Computed values

Calculations on InGaO3(0001)/magnesium fluoride (101) with r2SCAN+rVV10 yield a work of separation per unit area of 0.83 J/m², a shortest interfacial contact distance of 1.91 Å and an interface dipole barrier of -0.42 eV.

Calculations on copper monotelluride (001)/NdCuS2(011) with r2SCAN+rVV10 (remark: this method failed a lab check: work of separation) yield a work of separation per unit area of 0.34 J/m².

Calculations on zirconium disilicide (021)/tantalum disilicide (0001) with r2SCAN+rVV10 yield a work of separation per unit area of 2.97 J/m², a shortest interfacial contact distance of 2.37 Å and a work function difference (ZrSi2 minus TaSi2) of 0.65 eV.

With r2SCAN+rVV10, we obtain for the interface between lanthanum(001) and Y-ended aluminium diboride-structured yttrium diboride (11−21) an interface separation energy of 1.83 J/m², a min(W_sep, 2γ_metal) of 1.68 J/m², a contact angle of 0 deg and a separation between the metal and substrate slabs of 2.09 Å.

Calculations on the interface between tungsten(110) and Sr-ended orthorhombic perovskite-structured strontium zirconate (101) with r2SCAN+rVV10 (remark: this method failed a lab check: a work of adhesion's change between two substrates) yield an interface separation energy of 1.21 J/m², a min(W_sep, 2γ_metal) of 1.21 J/m² and a contact angle of 134 deg.

Calculations on PtCoO2(0001)/thorium tetrachloride (100) with r2SCAN+rVV10 (remark: this method failed a lab check: work of separation) yield a work of separation per unit area of 0.56 J/m².

Calculations on tetragonal germanium dioxide (101)/calcium orthostannate (111) with r2SCAN+rVV10 yield a work of separation per unit area of 1.41 J/m², a shortest interfacial contact distance of 1.88 Å and an interface dipole barrier of 2.48 eV.

Calculations on the interface between tungsten(110) and scheelite-structured calcium tungstate (112) with r2SCAN+rVV10 (remark: the interface didn't stay intact; this method failed a lab check: a work of adhesion's change between two substrates) yield an interface separation energy of 1.36 J/m², a min(W_sep, 2γ_metal) of 1.36 J/m² and a contact angle of 131 deg.

Calculations on barium molybdate (101)/CaGe2O5(10-1) with r2SCAN+rVV10 yield a work of separation per unit area of 1.09 J/m², a shortest interfacial contact distance of 2.29 Å and an interface dipole barrier of -1.52 eV.

Calculations on Nb5N6(0001)/potassium selenide (111) with r2SCAN+rVV10 (remark: this method failed a lab check: work of separation) yield a work of separation per unit area of 1.61 J/m².

Calculations on the interface between antimony(0001) and C40-structured tantalum disilicide (10−11) with r2SCAN+rVV10 yield an interface separation energy of 1.09 J/m², a contact angle of 0 deg and a separation between the metal and substrate slabs of 1.85 Å.

With r2SCAN+rVV10, we obtain for the interface between gold(001) and titanium disilicide (111) (C49 type) an interface separation energy of 2.27 J/m², a min(W_sep, 2γ_metal) of 2.27 J/m² and a separation between the metal and substrate slabs of 1.75 Å.